Computed values

Fe3NiSi2 in Amm2, (010) surface, 3.9 Å film
functional: PBEsol
surface energy σ: 1.84 J/m^2

orthorhombic tridymite (SiO2) in C2221, (110) surface, 13.1 Å film
functional: SevenNet-0 (machine-learned potential)
surface energy σ: 1.62 J/m^2
lab value: SiO2 (amorphous): mean surface energy = 0.27 J/m² (surface enthalpy)

Ni2Cu5 in C2/m, (100) surface, 8.2 Å film
functional: LDA
remark: doubtful: it includes the strain energy of another functional's geometry
surface energy σ: 2.24 J/m^2

W₃GeSi₅ (010) in Cm, no. 8, film 4.6 angstroms in thickness
functional: PBE
remark: doubtful: it includes the strain energy of another functional's geometry
surface energy σ: 2.12 J/m^2

4H-Ag in P63/mmc, (10-10) surface, 7.4 Å film
functional: EAM (force field)
surface energy σ: 0.65 J/m^2
lab value: Ag (Fm-3m): mean surface energy = 1.14 J/m² (crystal-vapor)

Ti₂CO₂ (100) in I4̄m2, no. 119, film 9.8 angstroms in thickness
functional: PBE
remark: doubtful: it includes the strain energy of another functional's geometry
surface energy σ: 0.94 J/m^2

VTaC₂ (110) in P4/mmm, no. 123, film 6.5 angstroms in thickness
functional: PET-OMat-S (machine-learned potential)
surface energy σ: 1.16 J/m^2

PtNiCu₂ (110) in Pmm2, no. 25, film 6.3 angstroms in thickness
functional: PBEsol
surface energy σ: 1.84 J/m^2

TaNb₂N₃ (010) in Cm, no. 8, film 4.4 angstroms in thickness
functional: PET-OMAD-S (machine-learned potential)
surface energy σ: 2.93 J/m^2

FeNiTlS₂ (100) in I4̄m2, no. 119, film 5.5 angstroms in thickness
functional: PBEsol
remark: not the ground state
surface energy σ: 0.69 J/m^2

Ga₂AlAsSb₂ (100) in Imm2, no. 44, film 8.6 angstroms in thickness
functional: PBE
surface energy σ: 0.50 J/m^2

α-quartz GeO2 in P3121, (0001) surface, 9.6 Å film
functional: MACE-MPA-0 (machine-learned potential)
surface energy σ: 0.49 J/m^2

anti-CdCl2-type cesium oxide (112̄0), film 14.4 angstroms in thickness
functional: BLYP
surface energy σ: 0.20 J/m^2

SnGeS2 in Cm, (010) surface, 7.8 Å film
functional: revPBE
remark: doubtful: it includes the strain energy of another functional's geometry
surface energy σ: -0.07 J/m^2

BN in F-43m, (110) surface, 6.4 Å film
functional: RPBE
remark: doubtful: it includes the strain energy of another functional's geometry
surface energy σ: 2.53 J/m^2

rutile MgF2 in P42/mnm, (101) surface, 10.3 Å film
functional: r²SCAN
surface energy σ: 0.92 J/m^2